Within rev-vdW-DF2, the band of the antisymmetric deformation of CH3 bonded to Si (6 modes per cell) at the reacting site after the step SiMe3(NMe2) → SiMe3* + NMe2* on fully dehydroxylated α-quartz SiO2(0001) (siloxane-terminated) (1.4 nm² supercell) (remark: not checked against measurements; the product may have lower forms) is found to have an IR band intensity per simulation cell (electric field along the surface normal) of 7.2 km/mol. Within r²SCAN + T-matrix and Boltzmann transport, B on As's site in zinc-blende AlAs (space group F-43m) (neutral, 2 unpaired electrons, 1e20 defects/cm³) (remark: this method missed its lab check; leaves out scattering by the defect's spin or reorientation; rough, as its electronic state depends on the k-points; sensitive to a small gap between the defect's levels) is found to have a mean inverse phonon lifetime at 0.5 THz from the defect mass difference alone of 0.011 ns⁻¹, a mean inverse phonon lifetime at 1 THz from the defect mass difference alone of 0.18 ns⁻¹, a mean inverse phonon lifetime at 1.5 THz from the defect mass difference alone of 0.92 ns⁻¹, a mean inverse phonon lifetime at 2 THz from the defect mass difference alone of 3.1 ns⁻¹, a mean inverse phonon lifetime at 3 THz from the defect mass difference alone of 20 ns⁻¹ and a mean inverse phonon lifetime at 4 THz from the defect mass difference alone of 63 ns⁻¹.